{"formula": "beta-SiC", "case": "iron substituting for silicon (Fe_{Si}), 3C polytype, charge 0, spin 2, about C3v symmetry, nucleus: Si with 4 C at 1.86 to 1.89 Å, 3.09 Å from the atom with the most spin, mean of 6 alike", "xc": "r2SCAN on HSE06 geometries", "remark": "may be spin-contaminated; the isotropic part lacks core polarization", "Si-29 contact hyperfine constant [MHz]": -5.95, "²⁹Si anisotropic hyperfine parameter b (with A∥ = a + 2b) [MHz]": -0.79}
{"formula": "diamond cubic Si", "sg": "Fd-3m", "case": "Au on Si's site next to interstitial Li, charge 0, spin 1, about C3v symmetry, nucleus: Si with 4 Si at 2.33 to 2.35 Å, 6.11 Å from the atom with the most spin, mean of 3 alike", "xc": "PBEsol on HSE06 geometries", "remark": "the ground state is unsure; the isotropic part lacks core polarization", "Si-29 contact hyperfine constant [MHz]": -6.09, "²⁹Si anisotropic hyperfine parameter b (with A∥ = a + 2b) [MHz]": -1.58}